{"compound": "CdSn2I6", "space_group": "C2/m", "method": "rVV10", "harmonic mean of the directional hole effective masses [mₑ]": 0.677, "Voigt–Reuss–Hill shear modulus [GPa]": 7.65, "Hill-averaged Young's modulus [GPa]": 20.05, "νH": 0.310}
{"compound": "MgSnGe2O6", "space_group": "R3", "method": "DFT-PBEsol", "harmonic mean of the directional hole effective masses [mₑ]": 0.832}
{"compound": "MgSn3O4", "space_group": "C2/m", "method": "r2SCAN+D3(BJ)", "harmonic mean of the directional hole effective masses [mₑ]": 0.758}
{"compound": "Sc2Ge2O7", "space_group": "P2_1/c", "method": "DFT-r2SCAN", "harmonic mean of the directional hole effective masses [mₑ]": 1.512}
{"compound": "MgZn3Ga2P2N8", "space_group": "P1", "method": "DFT-PBEsol", "harmonic mean of the directional hole effective masses [mₑ]": 1.029, "Voigt–Reuss–Hill shear modulus [GPa]": 97.75, "Hill-averaged Young's modulus [GPa]": 249.5, "highest phonon frequency at q = 0 for the cell used in the calculation [cm⁻¹]": 915.1, "ΔH_mix relative to Mg2GaPN4 (Pmn21) and Zn2GaPN4 (Pmn21) [meV atom⁻¹]": -2.249, "νH": 0.276}
{"compound": "ordered Li2Te0.75S0.25", "space_group": "Pm-3m", "method": "DFT-PBEsol", "harmonic mean of the directional hole effective masses [mₑ]": 0.485, "Voigt–Reuss–Hill shear modulus [GPa]": 21.61, "Hill-averaged Young's modulus [GPa]": 52.28, "highest phonon frequency at q = 0 for the cell used in the calculation [cm⁻¹]": 434.7, "ΔH_mix relative to Li2S (Fm-3m) and Li2Te (Fm-3m) [meV atom⁻¹]": 27.15, "νH": 0.210}
{"compound": "MgHgGa2Al2S6Se2", "space_group": "P1", "method": "DFT-PBEsol", "harmonic mean of the directional hole effective masses [mₑ]": 0.471, "ΔH_mix relative to HgGaAlS3Se (P1) and MgGaAlS3Se (P1) [meV atom⁻¹]": -0.186}
{"compound": "ScAg3P2O8", "space_group": "C2/m", "method": "vdW-DF-cx", "harmonic mean of the directional hole effective masses [mₑ]": 2.507}
{"compound": "CsRbNa4AsP", "space_group": "C2", "method": "rMS-RPBEl", "harmonic mean of the directional hole effective masses [mₑ]": 1.221}
{"compound": "ordered GaSe0.25S0.75", "space_group": "Cm", "method": "HSE06+D3(BJ)", "harmonic mean of the directional hole effective masses [mₑ]": 0.389, "Voigt–Reuss–Hill shear modulus [GPa]": 25.63, "Hill-averaged Young's modulus [GPa]": 63.34, "highest phonon frequency at q = 0 for the cell used in the calculation [cm⁻¹]": 372.9, "ΔH_mix relative to GaSe (R3m) and GaS (R3m) [meV atom⁻¹]": 5.494, "νH": 0.236}
{"compound": "SnGeSi4N8", "space_group": "Pm", "method": "DFT-PBEsol", "remark": "doubtful", "harmonic mean of the directional hole effective masses [mₑ]": 1.508}
{"compound": "Sc2C3N6", "space_group": "C2/m", "method": "DFT-r2SCAN", "harmonic mean of the directional hole effective masses [mₑ]": 1.216, "Voigt–Reuss–Hill shear modulus [GPa]": 58.21, "Hill-averaged Young's modulus [GPa]": 151.3, "νH": 0.300, "longitudinal wave speed cL in a polycrystal [km s⁻¹]": 8.398, "transverse wave speed cT in a polycrystalline solid [km s⁻¹]": 4.492}
{"compound": "MgIn2Te4", "space_group": "Ama2", "method": "DFT-r2SCAN", "harmonic mean of the directional hole effective masses [mₑ]": 0.498}
{"compound": "AsP5", "space_group": "Cm", "method": "rev-vdW-DF2", "remark": "doubtful: the gap is so narrow that the bands may be inverted", "harmonic mean of the directional hole effective masses [mₑ]": 0.425}
{"compound": "IrAsTe", "space_group": "Pca2_1", "method": "r2SCAN+D3(BJ)", "harmonic mean of the directional hole effective masses [mₑ]": 0.341}
{"compound": "BeZnTe2", "space_group": "Pmc2_1", "method": "PBEsol+D3(BJ)", "harmonic mean of the directional hole effective masses [mₑ]": 0.324}
{"compound": "RbIrPoO6", "space_group": "P312", "method": "r2SCAN+rVV10", "remark": "doubtful", "harmonic mean of the directional hole effective masses [mₑ]": 0.847}
{"compound": "CsRbSr2Sb2", "space_group": "P4mm", "method": "DFT-PBEsol", "harmonic mean of the directional hole effective masses [mₑ]": 0.737, "Voigt–Reuss–Hill shear modulus [GPa]": 6.93, "Hill-averaged Young's modulus [GPa]": 18.20, "ΔH_mix relative to RbSrSb (P4/nmm) and CsSrSb (P4/nmm) [meV atom⁻¹]": 1.524, "νH": 0.313, "longitudinal wave speed cL in a polycrystal [km s⁻¹]": 2.556}
{"compound": "FeWO4Cl", "space_group": "P4/nmm", "method": "TASK", "remark": "not the ground state; doubtful", "harmonic mean of the directional hole effective masses [mₑ]": 3.686}
{"compound": "Th2Tl2Au2SeS5", "space_group": "Amm2", "method": "DFT-PBEsol", "harmonic mean of the directional hole effective masses [mₑ]": 0.799, "median photon energy of the optical transitions [eV]": 4.194, "ΔH_mix relative to ThTlAuSe3 (Cmcm) and ThTlAuS3 (Cmcm) [meV atom⁻¹]": 1.575}
{"compound": "Fr2Na3I5", "space_group": "C2/m", "method": "DFT-PBEsol", "harmonic mean of the directional hole effective masses [mₑ]": 0.960, "Voigt–Reuss–Hill shear modulus [GPa]": 5.74, "Hill-averaged Young's modulus [GPa]": 15.00, "νH": 0.305, "longitudinal wave speed cL in a polycrystal [km s⁻¹]": 2.147}
{"compound": "PbZnTe2", "space_group": "P3m1", "system": "isolated sheet, 1 layer", "method": "DFT-PBEsol", "harmonic mean of the directional hole effective masses [mₑ]": 1.018}
{"compound": "SnAu2F8", "space_group": "P-1", "system": "isolated sheet, 1 layer", "method": "HISS", "remark": "doubtful", "harmonic mean of the directional hole effective masses [mₑ]": 5.572}
{"compound": "La2BiSbO8", "space_group": "C2", "method": "TM", "remark": "doubtful", "harmonic mean of the directional hole effective masses [mₑ]": 1.952}
{"compound": "HfZr2S2Se4", "space_group": "Cm", "method": "HSE06+D3(BJ)", "harmonic mean of the directional hole effective masses [mₑ]": 0.297}
{"compound": "YNbN2O", "space_group": "Pmc21", "method": "DFT-PBEsol", "harmonic mean of the directional hole effective masses [mₑ]": 0.897, "Voigt–Reuss–Hill shear modulus [GPa]": 67.35, "Hill-averaged Young's modulus [GPa]": 179.4, "νH": 0.332, "longitudinal wave speed cL in a polycrystal [km s⁻¹]": 6.753}
{"compound": "CdSr2Ca2O5", "space_group": "Cm", "method": "DFT-r2SCAN", "remark": "doubtful", "harmonic mean of the directional hole effective masses [mₑ]": 1.296}
{"compound": "BaSb2Ga2O7", "space_group": "R32", "method": "DFT-PBEsol", "harmonic mean of the directional hole effective masses [mₑ]": 1.272}
{"compound": "Ca2Pb3As3O12Br", "space_group": "P6_3/m", "method": "DFT (LDA)", "harmonic mean of the directional hole effective masses [mₑ]": 1.192}
{"compound": "Mg2ZrTiO6", "space_group": "R3", "method": "TPSS", "remark": "doubtful", "harmonic mean of the directional hole effective masses [mₑ]": 2.056}
{"compound": "Ag4Cl2IBr", "space_group": "I-4", "method": "optPBE-vdW", "harmonic mean of the directional hole effective masses [mₑ]": 0.665, "ΔH_mix relative to Ag2ClBr (I-42d) and Ag2ClI (I-42d) [meV atom⁻¹]": -0.222}
{"compound": "LiCu3Cl4", "space_group": "I-42m", "method": "GFN1-xTB (tight binding)", "remark": "doubtful", "harmonic mean of the directional hole effective masses [mₑ]": 3.565}